Computed values

YNb3C3 [P-6m2, hexagonal] / DFT (PBE) / length of lattice vector a: 3.476 angstrom / lattice parameter c: 10.90 angstrom / mass density: 5.876 g/cm^3 / average nearest-neighbor distance: 2.132 angstrom / minimum first-shell distance around Nb: 2.007 angstrom / distance from niobium to the furthest atom in its first coordination sphere: 2.362 angstrom
MgZnGa4O8 [F-43m], +2.4% biaxial strain in the (110) plane / DFT (PBE) / mean atomic volume: 11.2 Å³/atom
AlB2-type YB2 [P6/mmm, hexagonal], +2% (0001) biaxial strain / DFT (PBEsol) / electronic density of states near the Fermi level (within about 0.2 eV): 0.319 states/eV per atom / avg. Fermi velocity vF: 6.027 10⁵ m/s
YNbO4 [P-421m] / MACE-MPA-0 (machine-learned potential) (remark: without LO-TO splitting) / highest optical phonon frequency at Γ: 768 1/cm; vs experiment: YNbO4 (M fergusonite (monoclinic), C2/c): highest zone-centre phonon 832 cm⁻¹ (Raman-active modes only, Raman spectroscopy)
MoPt2Si3 [Pmc21] / DFT (PBE) / electronic density of states near the Fermi level (within about 0.4 eV): 0.227 states/eV per atom
Cu7AuIn4 [P-6m2], at 8 GPa / DFT (PBE) / calculated band-gap energy: 0.00 eV
cubic perovskite KNiF3, under biaxial strain of +3% in the (001) plane, other dimensions fixed / r2SCAN meta-GGA / highest zone-center phonon frequency of the computed cell: 493.0 1/cm / largest on-site spin moment: 1.690 μB / E_strain: 14.21 meV per atom / direction-averaged in-plane stress σip (positive for tension): 5.470 GPa; vs experiment: unstrained KNiF3 (perovskite, Pm-3m): ordered moment 1.9 μB (for Ni, neutron diffraction)
zinc-blende InAs [F-43m], -3% biaxial strain in the (001) plane / TASK / calculated band-gap energy: 0.70 eV; vs experiment: unstrained InAs (F-43m): band gap 0.35 eV (298 K)